DFT results

- reaction Ru(Me-amd)2(CO)2* + O* → Ru(CH3NC(CH3)NCH2)(Me-amd)(CO)2* + OH* on Ru(10-15), Me-amd: N,N'-dimethylacetamidinate: rev-vdW-DF2 (remark: this method missed its lab check) E_act vs. separately adsorbed reactants 1.93 eV